DFT results

harmonic transition-state theory on r2SCAN+rVV10//rev-vdW-DF2 gives the reaction Ti(N(CH3)2)* → Ti(CH3NCH2)* + H* on Al-terminated γ-TiAl(110) (remark: the same calculation in rev-vdW-DF2 missed its lab check on barriers; the energy of spin polarization is rev-vdW-DF2's; the barrier may be too low, as DFT didn't follow the whole path; the slab's lower magnetic state isn't used) a log10(kf/s⁻¹) at 200 °C of 7.9, a log10(kf/s⁻¹) at 300 °C of 8.8 and a log10(kf/s⁻¹) at 400 °C of 9.4.
harmonic transition-state theory on optB88-vdW//rev-vdW-DF2 gives the reaction Co(CO)* → Co* + CO* on Co/Si-terminated CoSi(100) precovered with 13.7 Si per nm² (1.17 nm² cell) (remark: the same calculation in rev-vdW-DF2 missed its lab check on clean surfaces' barriers; the barrier may be too high, as the path starts above the reactants' lowest state; the saddle has no imaginary mode on a rigid slab) a log10(kf/s⁻¹) at 200 °C of -4.4, a log10(kf/s⁻¹) at 300 °C of -1.5 and a log10(kf/s⁻¹) at 400 °C of 0.6.
harmonic transition-state theory on r2SCAN+rVV10//rev-vdW-DF2 gives the loss of the acetylacetonate ligand from Al(CH3CH(CH2)CH3)(acac)* to give Al(CH3CH(CH2)CH3)* and acac* on Al/Sc-terminated Al3Sc(111) (acac: acetylacetonate) (remark: the same calculation in rev-vdW-DF2 missed its lab check on barriers; DFT didn't follow the whole path) a log10(kf/s⁻¹) at 200 °C of 6.9, a log10(kf/s⁻¹) at 300 °C of 7.9, a log10(kf/s⁻¹) at 400 °C of 8.7 and a log10(k_rev/s⁻¹) at 300 °C, per site at unit coverages of 7.7.
harmonic transition-state theory on r2SCAN+rVV10//rev-vdW-DF2 predicts that the surface reaction N(CH3)2* → CH3NCH2* + H* on the Ni-terminated δ-Ni2Si(100) surface (axes b < a < c) (remark: the same calculation in rev-vdW-DF2 missed its lab check on barriers) has a log10(kf/s⁻¹) at 200 °C of 6.0, a log10(kf/s⁻¹) at 300 °C of 7.4, a log10(kf/s⁻¹) at 400 °C of 8.3 and a log10(k_rev/s⁻¹) at 300 °C, per site at unit coverages of 8.2.
harmonic transition-state theory on rev-vdW-DF2 predicts that the reaction Al(acac)(CH3)2* → Al(acac)(CH3)* + CH3* on Al/Rh-terminated RhAl(110) (acac: acetylacetonate) (remark: this method missed its lab check on barriers; the saddle has no imaginary mode on a rigid slab; an earlier saddle may be higher) has a log10(kf/s⁻¹) at 200 °C of 11.1, a log10(kf/s⁻¹) at 300 °C of 11.4, a log10(kf/s⁻¹) at 400 °C of 11.5, a log10(k_rev/s⁻¹) at 300 °C, per site at unit coverages of 7.2 and a log10 of the reaction probability per incident gas molecule at 300 °C of 0.0.
harmonic transition-state theory on rev-vdW-DF2 predicts that the reaction Mo(cyclo[CCHCHCHCH])(Cp)* → Mo(Cp)* + cyclo[CCHCHCHCH]* on Mo(111) (remark: this method missed its lab check on barriers) has a log10(kf/s⁻¹) at 200 °C of 5.7, a log10(kf/s⁻¹) at 300 °C of 7.0, a log10(kf/s⁻¹) at 400 °C of 8.0 and a log10(k_rev/s⁻¹) at 300 °C, per site at unit coverages of 2.4.
harmonic transition-state theory on RPBE//rev-vdW-DF2 gives SiH2N(C(CH3)(NCH3))(CH3)* → Me-amd* + SiH2* on the Si-terminated NiSi2(111) surface (Me-amd: N,N'-dimethylacetamidinate) a log10(kf/s⁻¹) at 200 °C of 6.0, a log10(kf/s⁻¹) at 300 °C of 7.2, a log10(kf/s⁻¹) at 400 °C of 8.1 and a log10(k_rev/s⁻¹) at 300 °C, per site at unit coverages of 6.8.
harmonic transition-state theory on rev-vdW-DF2 gives the reaction Ru(dmbd)(CO)3* → Ru(dmbd)(CO)2* + CO* on Ru(0001) precovered with 7.5 O per nm² (1.59 nm² cell, dmbd: 2,3-dimethylbutadiene) (remark: this method missed its lab check on clean surfaces' barriers; an adsorbed state may be short-lived; may be too fast, as any rise to the separated fragments isn't counted) a log10(kf/s⁻¹) at 200 °C of 10.6, a log10(kf/s⁻¹) at 300 °C of 11.1 and a log10(kf/s⁻¹) at 400 °C of 11.5.